{"formula": "ferroelectric TaLiO3", "case": "As interstitial (As(i))", "xc": "r2SCAN with HSE06 band edges", "remark": "a lower state may be missing; the host's gap is unsure", "trap level Et − Ev (−1/−3) [eV]": 4.53, "trap depth Ec − Et (−1/−3) [eV]": 0.91}
{"formula": "ordered Sc0.125Al0.875N", "sg": "Cm, #8", "case": "W interstitial (W(i)), chemically ordered alloy", "xc": "G₀W₀@r2SCAN + r2SCAN relaxation energies", "remark": "a lower state may be missing; spin-orbit coupling matters here, and is left out; less sure for a partly filled d or f shell; an unsure finite-size correction; the host's gap may be too narrow; not converged with the cell's size; not checked against measurements", "trap level Et − Ev (+6/+5) [eV]": 0.74}
{"formula": "CaF2", "sg": "Fm-3m", "case": "B on F's site", "xc": "hybrid DFT (HSE06)", "remark": "a charge may not be stable; the host's gap may be too narrow", "trap level Et − Ev (+2/+1) [eV]": 6.44, "trap depth Ec − Et (+2/+1) [eV]": 3.01, "trap level Et − Ev (+1/0) [eV]": 6.50, "trap depth Ec − Et (+1/0) [eV]": 2.95, "trap level Et − Ev (−2/−4) [eV]": 9.35, "trap depth Ec − Et (−2/−4) [eV]": 0.10}
{"formula": "α-Al2O3", "sg": "R-3c", "case": "F on O's site next to Mg on Al's site, in its lowest form at each charge", "xc": "hybrid DFT (HSE06)", "remark": "not checked against measurements", "trap level Et − Ev (+1/0) [eV]": 0.30, "pressure derivative of the (+1/0) level position above the valence-band maximum [meV/GPa]": -7, "linear pressure coefficient of E_CBM − ε(+1/0) [meV/GPa]": 58}